Computed values

Task: estimate the r2SCAN result for Ru2Hf2SiGe3 in Amm2, No. 38.
Answer: density of states within about 0.2 eV of the Fermi level 0.294 states/eV per atom

Task: estimate the PBEsol result for IrLa2CaO6 in R-3, No. 148.
Answer: density of states within about 0.2 eV of the Fermi level 0.502 states/eV per atom, spin polarisation near the Fermi level -84.81 %, shear modulus (Hill average) 43.55 GPa, Young's modulus (Hill average) 116.8 GPa, elastic constant C11 216.8 GPa and elastic constant C12 110.4 GPa

Q: What does LDA give for Ru8Pt in I4/mmm, No. 139 (lattice parameters set to PtNi8 values)?
A: The density of states within about 0.2 eV of the Fermi level is 0.786 states/eV per atom.

Task: estimate the rev-vdW-DF2 result for Co2Se in Cmcm, No. 63 (lattice parameters set to Co2Te values).
Answer: density of states within about 0.2 eV of the Fermi level 0.842 states/eV per atom, spin polarisation near the Fermi level 23.89 %, largest spin moment on one atom 1.228 μB, magnetocrystalline anisotropy (positive for an easy axis) 0.194 meV/atom, magnetocrystalline anisotropy per volume (positive for an easy axis) 1.794 MJ/m³ and orbital moment of the most magnetic element 0.048 μB

Q: What does r2SCAN give for Cu3AsS3Se in Cm, No. 8 (-2.25% (010) biaxial strain, out-of-plane dimension fixed)?
A: The density of states within about 0.2 eV of the Fermi level is 0.074 states/eV per atom, the energy relative to the unstrained cell is 12.20 meV/atom and the mean in-plane stress, positive in tension is -4.588 GPa.

Q: What does LAK give for InCo3AuNi in P-6m2, No. 187?
A: The density of states within about 0.2 eV of the Fermi level is 0.536 states/eV per atom, the spin polarisation near the Fermi level is -42.94 % and the largest spin moment on one atom is 2.070 μB.

Q: What does revTPSS give for Sn2Mo5V in P-4m2, No. 115?
A: The density of states within about 0.2 eV of the Fermi level is 0.583 states/eV per atom.

Task: estimate the PBEsol result for Ga2In4PtLa in P4/mmm, No. 123 (-1.5% (001) biaxial strain).
Answer: density of states within about 0.2 eV of the Fermi level 0.269 states/eV per atom, energy relative to the unstrained cell 3.966 meV/atom and mean in-plane stress, positive in tension -1.813 GPa